DFT results

orthorhombic ordered Mg0.5Hg0.5Te0.25Se0.75 (Fmm2) was studied in r²SCAN, where its volume per atom equals 29 Å³/atom. RhIn2 (Fm-3m) was studied in PBEsol, where its formation energy per atom equals -0.3 eV atom⁻¹. Sn2S3 (C2/m) was studied in HSE12s, where its near-Fermi-level density of states (DOS, window half-width ≈ 0.4 eV) equals 0.258 states/eV per atom. Within r²SCAN, V2Ru3In (P4/mmm) is found to have a phonon-limited in-plane resistivity ρab at 300 K of 81.54 μΩ·cm, a phonon-limited electrical resistivity ρc at 300 K of 399.8 μΩ·cm, an electron-phonon coupling parameter of 1.272 and an average distance an electron travels between collisions at 300 K of 1.902 nm. Within PBEsol, monoclinic ordered Mg0.25Cd0.5Zn0.25Te (Cm) (remark: doubtful) is found to have an ε(0) of 10. trigonal Al2Zn2MgCa (P-3m1) (on the lattice of BaMgZn2Al2) was studied in MS2, where its near-Fermi-level density of states (DOS, window half-width ≈ 0.2 eV) equals 0.414 states/eV per atom. orthorhombic Ni2HfMg (Immm) was studied in HISS, where its near-Fermi-level density of states (DOS, window half-width ≈ 0.4 eV) equals 0.480 states/eV per atom. trigonal Ti2PtS3Se3 (P3m1) was studied in r²SCAN+rVV10, where its ρ_calc equals 5.537 g/cm³, its mean nearest-neighbour (NN) spacing equals 2.456 angstrom, its lattice constant a equals 3.532 angstrom, its unit cell dimension c equals 17.32 angstrom and its mean bond length between the Ti site and its 6 nearest neighbours equals 2.498 angstrom.